Crystal & Space group & System & Theory & Remark & Result \\
\hline
Ga$_3$Nb$_5$ & I4/mcm & relaxed using the r2SCAN functional & LAK + Boltzmann transport with a constant mean free path & the same calculation in r2SCAN missed its lab check; may not be converged; so anisotropic that a polycrystal's value can lie far from the mean & apparent carrier density from the size of the mean Hall coefficient at 295 K 3.06 ×10²² cm⁻³; Hall mobility at 295 K per nm of mean free path 0.923 cm²/(V s) \\
O_Se in freestanding 1L WSe$_2$ (2H phase, biaxial strain ε = +2%) & - & - & rev-vdW-DF2 & a lower bound, as the guest's own compounds aren't counted; not checked against measurements & formation energy when neutral (W-rich, with O from O2 gas) -2.26 eV; formation energy when neutral (Se-rich, with O from O2 gas) -1.54 eV \\